First-principles data

When the reaction Sc(py)* + 3 F* → Sc vacancy + ScF3(py)(g) (py = pyridine) at a top Sc atom (originally bonded to 6 F) on hexacoordinate site on the (100) face of ScF3 (1.62 nm² slab cell) is calculated with HSE06-D3(BJ)//r2SCAN+rVV10 (remark: not checked against measurements; a state may be metastable; includes a rearrangement of the surface; the vacancy's form may be peculiar to r2SCAN+rVV10), the desorption energy (E_des) of the etch product is 4.86 eV.
When the reaction ZrH2* + 2 F* → ZrH2F2(g) at the added Zr atom (originally bonded to 6 F) on β-ZrF4(100) with one added ZrF4 unit (1.54 nm² cell) is calculated with r2SCAN+rVV10 (remark: not checked against measurements), the desorption energy (E_des) of the etch product is 2.58 eV.